DFT results

[PBEsol ΔSCF on r2SCAN+rVV10 geometries] bare monoclinic HfO2(001), surface Hf atom (bonded to 5 O, and to Cl of the adsorbate; 0.8 Å below the adsorbate-free surface's top heavy atom; one of 2 alike) beside intact adsorbed TiCl4, coverage 0.95 per nm² (remark: its lab check passed, but had no case like this; the surface is metastable, as it has a lower form; its calibration, in a metal, may not carry over; at best metastable, as a reacted form is lower; less sure for a transition metal in a compound): Hf 4f7/2 core ionization energy (relative to the vacuum level of the surface with no adsorbate, calibrated using one experimental peak) = 21.72 eV